When a Se monovacancy adjacent to Cl substituting for Se in 2H-tungsten diselenide [P6$_3$/mmc, no. 194] (2H polytype, at the measured lattice, charge -1, Cs symmetry, atom: the defect's Cl, with 3 W as neighbours) is calculated with PBEsol, the Einstein frequency along the stiffest axis (all other atoms fixed) is 286 cm^-1.
We ran r2SCAN on Ga on As's site next to S on As's site in zinc-blende GaAs [F-43m] (charge -1, Cs symmetry, atom: the defect's S, with 4 Ga as neighbours) and found that its Einstein frequency along the stiffest axis (all other atoms fixed) is 252 cm^-1, its single-atom vibrational frequency along the axis of intermediate stiffness with all other atoms frozen is 237 cm^-1, its lowest principal Einstein frequency of the atom with the rest of the lattice held fixed is 211 cm^-1 and its Einstein frequency along the stiffest axis (all other atoms fixed, 64-site supercell, single k-point) is 252 cm^-1.
When an O interstitial adjacent to Ti substituting for In in c-indium oxide (charge +2, C1 symmetry, atom: the defect's O, with 1 O, 1 Ti and 1 In as neighbours) is calculated with r2SCAN (remark: further local modes may be missing), the Einstein frequency along the stiffest axis (all other atoms fixed) is 778 cm^-1, the single-atom vibrational frequency along the axis of intermediate stiffness with all other atoms frozen is 405 cm^-1 and the lowest principal Einstein frequency of the atom with the rest of the lattice held fixed is 242 cm^-1.
We ran r2SCAN on an O interstitial in magnesium oxide (MgO) (charge 0, D3d symmetry, atom: the defect's O, with 1 O and 3 Mg as neighbours) and found that its Einstein frequency along the stiffest axis (all other atoms fixed) is 826 cm^-1, its single-atom vibrational frequency along the axis of intermediate stiffness with all other atoms frozen is 499 cm^-1 and its lowest principal Einstein frequency of the atom with the rest of the lattice held fixed is 496 cm^-1.
When a vacancy of Ge next to interstitial H in α-quartz GeO2 [P3121] (charge -1, C1 symmetry, atom: the defect's O, with 1 O and 1 Ge as neighbours) is calculated with r2SCAN, the Einstein frequency along the stiffest axis (all other atoms fixed) is 703 cm^-1, the single-atom vibrational frequency along the axis of intermediate stiffness with all other atoms frozen is 560 cm^-1 and the lowest principal Einstein frequency of the atom with the rest of the lattice held fixed is 168 cm^-1.
When Al on Si's site next to Al on Si's site in HfSiO4 [I41/amd] (charge 0, C1 symmetry, atom: the defect's Al, with 4 O as neighbours) is calculated with HSE06 at r2SCAN's lattice, the Einstein frequency along the stiffest axis (all other atoms fixed) is 695 cm^-1.
When N substituting for O adjacent to F substituting for O in A-lanthanum oxide (charge 0, at a 6-fold site of O and a 4-fold site of O, Cs symmetry, atom: the defect's N, with 4 La as neighbours) is calculated with r2SCAN, the Einstein frequency along the stiffest axis (all other atoms fixed) is 499 cm^-1, the single-atom vibrational frequency along the axis of intermediate stiffness with all other atoms frozen is 476 cm^-1 and the lowest principal Einstein frequency of the atom with the rest of the lattice held fixed is 408 cm^-1.
When Fe substituting for Ga adjacent to B substituting for Ga in gallium nitride (GaN) (charge 0, C1 symmetry, atom: the defect's B, with 4 N as neighbours) is calculated with r2SCAN, the Einstein frequency along the stiffest axis (all other atoms fixed) is 627 cm^-1, the single-atom vibrational frequency along the axis of intermediate stiffness with all other atoms frozen is 621 cm^-1 and the lowest principal Einstein frequency of the atom with the rest of the lattice held fixed is 606 cm^-1.